compound  functional  isotropic shear modulus μ (Hill approximation) [GPa]  isotropic Young's modulus in the Voigt–Reuss–Hill (VRH) scheme [GPa]  elastic stiffness c11 [GPa]  elastic stiffness c12 [GPa]  elastic stiffness c13 [GPa]  elastic stiffness c33 [GPa]
ilmenite-type calcium metaplumbate  SevenNet-0 (machine-learned potential)  40.04  105.6  172.2  91.43  61.02  126.4